Computed values

[r²SCAN + spin-orbit coupling] Bi2CoHf6 (space group P-62m), structure optimized with r2SCAN: a-axis ρ₀λ figure of merit in the constant-mean-free-path approximation = 70.9 ×10⁻¹⁶ Ω m², c-axis ρ₀λ figure of merit in the constant-mean-free-path approximation = 7.46 ×10⁻¹⁶ Ω m², constant-mean-free-path ρλ (harmonic mean over the three principal axes) = 18.5 ×10⁻¹⁶ Ω m²
[DFT-r2SCAN] Hg2K (space group Imma), crystal structure from r²SCAN, cell edges a, b, c in order of increasing length: a-axis ρ₀λ figure of merit in the constant-mean-free-path approximation = 18.1 ×10⁻¹⁶ Ω m², (ρ₀λ)_b, constant mean free path = 15.7 ×10⁻¹⁶ Ω m², c-axis ρ₀λ figure of merit in the constant-mean-free-path approximation = 22.0 ×10⁻¹⁶ Ω m², constant-mean-free-path ρλ (harmonic mean over the three principal axes) = 18.3 ×10⁻¹⁶ Ω m²
[DFT-HSE06] Y2ReC2 (space group Pnma), r2SCAN structure, axes b < a < c: a-axis ρ₀λ figure of merit in the constant-mean-free-path approximation = 19.8 ×10⁻¹⁶ Ω m², (ρ₀λ)_b, constant mean free path = 26.4 ×10⁻¹⁶ Ω m², c-axis ρ₀λ figure of merit in the constant-mean-free-path approximation = 43.3 ×10⁻¹⁶ Ω m², constant-mean-free-path ρλ (harmonic mean over the three principal axes) = 26.9 ×10⁻¹⁶ Ω m²
[DFT-r2SCAN] Ir3LaB2 (space group P6/mmm), structure optimized with r2SCAN: a-axis ρ₀λ figure of merit in the constant-mean-free-path approximation = 23.5 ×10⁻¹⁶ Ω m², c-axis ρ₀λ figure of merit in the constant-mean-free-path approximation = 11.3 ×10⁻¹⁶ Ω m², constant-mean-free-path ρλ (harmonic mean over the three principal axes) = 17.3 ×10⁻¹⁶ Ω m²
[DFT-r2SCAN] Cu3Pt (space group Pm-3m) (remark: not checked against measurements): ρλ at constant λ = 8.81 ×10⁻¹⁶ Ω m²
[r²SCAN + spin-orbit coupling] ReZrSi (space group P-62m), structure optimized with r2SCAN: a-axis ρ₀λ figure of merit in the constant-mean-free-path approximation = 67.7 ×10⁻¹⁶ Ω m², c-axis ρ₀λ figure of merit in the constant-mean-free-path approximation = 19.4 ×10⁻¹⁶ Ω m², constant-mean-free-path ρλ (harmonic mean over the three principal axes) = 37.0 ×10⁻¹⁶ Ω m²
[DFT-r2SCAN] C15 Rh2La, structure optimized with r2SCAN: ρλ at constant λ = 17.9 ×10⁻¹⁶ Ω m²
[LAK] CsTe2O6 (space group Fd-3m), r2SCAN structure (remark: its Fermi surface is small, so slight doping could change this greatly): ρλ at constant λ = 165 ×10⁻¹⁶ Ω m²
[LAK] Hg2Sr (space group P6/mmm), structure optimized with r2SCAN (remark: the lattice has imaginary phonons at 295 K in one or more functionals): a-axis ρ₀λ figure of merit in the constant-mean-free-path approximation = 16.6 ×10⁻¹⁶ Ω m², c-axis ρ₀λ figure of merit in the constant-mean-free-path approximation = 17.4 ×10⁻¹⁶ Ω m², constant-mean-free-path ρλ (harmonic mean over the three principal axes) = 16.9 ×10⁻¹⁶ Ω m²
[DFT-PBEsol] Sn4RuMg (space group I4/mcm), structure optimized with r2SCAN: a-axis ρ₀λ figure of merit in the constant-mean-free-path approximation = 66.8 ×10⁻¹⁶ Ω m², c-axis ρ₀λ figure of merit in the constant-mean-free-path approximation = 23.3 ×10⁻¹⁶ Ω m², constant-mean-free-path ρλ (harmonic mean over the three principal axes) = 41.2 ×10⁻¹⁶ Ω m²
[LAK] aurostibite (AuSb2), structure optimized with r2SCAN: ρλ at constant λ = 16.6 ×10⁻¹⁶ Ω m²
[LAK] Bi2Ni (space group C2/m), r²SCAN geometry, b < c < a setting: constant-mean-free-path ρλ (harmonic mean over the three principal axes) = 17.9 ×10⁻¹⁶ Ω m²